At the HSEsol level, a two-dimensional structure of TaReS4 [Pm] (N = 3 layers) (remark: doubtful) shows a CBM depth below vacuum of 4.49 eV.

At the PBE level, the point defect Zn_{Al} (6-fold site) in MgAl2O4 [Imma] (substitution level 1/8) shows a substitution energy of 5.75 eV.

At the PBEsol level, the point defect Vac_{C}^{0} (site 1 of 2) in Pb4C3Ge [P-4m2] (32-atom supercell, referenced to the pure elements) shows a defect formation energy of -3.25 eV.

At the rev-vdW-DF2 level, KH [Fm-3m] shows a calculated VBM–CBM gap of 3.40 eV.

At the MACE-MPA-0+D3(BJ) (machine-learned potential) level, Mg4ZnO5 [C2/m] shows a bulk modulus B0 of 162 GPa.

According to r2SCAN, Hf3TiC2N2 [R3m] has an electronic density of states near the Fermi level (within about 0.4 eV) of 0.249 states/eV per atom.

According to PBEsol, Zn5SSe2Te2 [R3m] has a reciprocal of the direction-averaged inverse hole effective mass of 0.213 m₀.

At the PBE level, the point defect Ti_{Y} in YBiAl2O6 [R32] (substitution level 1/4) shows a lattice parameter along the a axis of 5.341 Å, a lattice constant c of 12.96 Å, an average bond length at the dopant site (3 nearest neighbors) of 2.046 Å and a change in average atomic volume of -0.578 %.

According to LDA, the point defect Si_{Hf}^{0} in hafnon (HfSiO4) (36-atom supercell, referenced to the pure elements) (remark: doubtful: it includes the strain energy of another functional's geometry) has a defect formation energy of 7.36 eV.

According to LDA, TiVCo2Si2(010) surface [P21/m] (film 7.2 angstroms in thickness) has an E_surf of 3.25 J/m^2.

According to PBE, Cu3Al4(100) surface [C2/m] (film 4.3 angstroms in thickness) has an E_surf of 1.02 J/m^2.

At the PET-OMat-S (machine-learned potential) level, Ca2Bi(001) surface [I4/mmm] (film 8.5 angstroms in thickness) shows an E_surf of 0.41 J/m^2.

At the LDA level, the point defect Zr_{Sc} (site 2 of 2) in Sc2GaAlO6 [R3] (substitution level 1/8) (remark: doubtful: it includes the strain energy of another functional's geometry) shows a substitution energy of 2.70 eV.

At the LDA level, the point defect Vac_{Nb}^{0} in NbWTe4 [P-6m2] (24-atom supercell, referenced to the pure elements) (remark: doubtful: it includes the strain energy of another functional's geometry) shows a defect formation energy of 2.72 eV.

At the LDA level, Al substituting for Ge (site 2 of 2) in a sheet of GeAsSe (1 in 8) (remark: doubtful: it includes the strain energy of another functional's geometry) shows a substitution energy of -0.09 eV.

At the PET-OMat-S (machine-learned potential) level, HfZrC(100) surface [Pmn21] (film 10.0 angstroms in thickness) shows an E_surf of 2.29 J/m^2.

According to revPBE, beta-Ga2O3(100) surface (film 17.9 angstroms in thickness) (remark: doubtful: it includes the strain energy of another functional's geometry) has an E_surf of 0.25 J/m^2.

At the SevenNet-0 (machine-learned potential) level, KBi4O6I [P6/mmm] shows an average volume per atom of 27.4 A^3/atom.

At the LDA (VWN) level, L12 Pd3Fe(111) surface [Pm-3m] (film 6.7 angstroms in thickness) (remark: doubtful: it includes the strain energy of another functional's geometry) shows an E_surf of 1.96 J/m^2.

At the PBEsol level, Mg2ZnHgSTe3 [Pmm2] (remark: doubtful) shows a mean high-frequency relative permittivity of 8.441 and a directionally averaged long-wavelength refractive index of 2.905.

At the SevenNet-0 (machine-learned potential) level, the point defect Lu_{Ba} in BaPbZr2O6 [Pmm2] (substitution level 1/4) shows a substitution energy of -0.11 eV.

At the PBE+D3(BJ) level, a neutral In vacancy in InGa2AlO6 [R3] (40-atom cell) shows a calculated widest DOS gap near the Fermi level EF of 2.574 eV and a calculated energy of the lowest unoccupied state relative to the highest occupied state of 0.034 eV.

At the HSE06@PBE level, ZnSiN2 [R-3m] shows a calculated widest DOS gap near the Fermi level EF of 3.663 eV and a calculated energy of the lowest unoccupied state relative to the highest occupied state of 3.663 eV.

According to r2SCAN, BaAg2TiS4 [I222] has a lattice parameter along the a axis of 6.553 Å, a lattice constant b of 7.203 Å, a lattice constant c of 8.192 Å, a mass per unit volume of 4.545 g cm⁻³, an average nearest-neighbor distance ⟨dNN⟩ of 2.452 Å and a smallest interatomic separation of 2.279 Å.

At the PBEsol level, the (010) surface of Hg3ZnSe2Te2 [Cm] (8.7 Å film) shows a calculated VBM–CBM gap of 0.76 eV.

According to PBEsol, the point defect Vac_{Hf}^{0} in Hf2ZrNbO8 [Amm2] (24-atom host supercell) has a mean outward relaxation of the nearest neighbours around the defect of 0.294 Å and a largest host-atom relaxation distance of 1.026 Å.

According to LDA, the point defect Vac_{Ni}^{0} in Ni (27-atom supercell, referenced to the pure elements) has a defect formation energy of 1.78 eV. In experiments on Ni (fcc, Fm-3m), the vacancy formation energy is 1.58 eV.

At the PBE level, a neutral Si-on-Ge antisite in GeSiCSn [P3m1] (36-atom cell, from the pure elements) shows a defect formation energy of -0.10 eV.

According to HSE06@PBE, a sheet of Sb4SeTe5 [C2/m] (1 layer) has a CBM depth below vacuum of 4.11 eV.

According to r2SCAN, In2Ga2AlP4As [Cm] has a reciprocal of the direction-averaged inverse hole effective mass of 0.242 m₀ and a mixing energy relative to Ga4AlP4As and In4AlP4As in the Cm structure of 15.70 meV per atom.

At the WC level, Y4As2Se3 [P-6m2] shows a calculated VBM–CBM gap of 0.00 eV.

At the optB88-vdW level, the point defect Sn_{Ga} in ordered Ga0.5Al0.5Bi [P-4m2] (substitution level 1/8) shows a calculated energy of the lowest unoccupied state relative to the highest occupied state of 0.000 eV.